DFT results

Calculations on AlNi<sub>2</sub>Mg<sub>3</sub> (Fd-3m, no. 227) with r²SCAN yield a volume of 15.6 Å³/atom. With r²SCAN, we obtain for Rh<sub>2</sub>NiTi (P4/mmm, no. 123) a bulk modulus of 230 GPa. With r²SCAN, we obtain for a Zn<sub>2</sub>Mo<sub>3</sub>N(210) slab (P4<sub>1</sub>32, no. 213) a surface energy of 2.32 J/m2. With DFT-LDA, we obtain for VTa<sub>2</sub>Si<sub>2</sub> (P4/mbm, no. 127) a net magnetic moment of 0.00 μB/atom. With a fit to the RPA's screening (on r2SCAN's bands), we obtain for Sc<sub>2</sub>GeSe<sub>4</sub> (R-3m, no. 166) an inverse range of the screening of 1.24 Å⁻¹. Calculations on the Ni<sub>Cu</sub> defect in chalcopyrite CuBSe<sub>2</sub> with the study of a defect (r2SCAN, against HSE06's band edges) yield a defect's formation energy in mid-gap, under the growth that favours it of 0.71 eV. Calculations on TiHf<sub>2</sub>O<sub>6</sub> (P2<sub>1</sub>/c, no. 14) with r²SCAN yield a formation energy of -3.61 eV/atom. With r²SCAN, we obtain for Hg<sub>3</sub>Ni (Cmmm, no. 65) a formation energy of 0.11 eV/atom.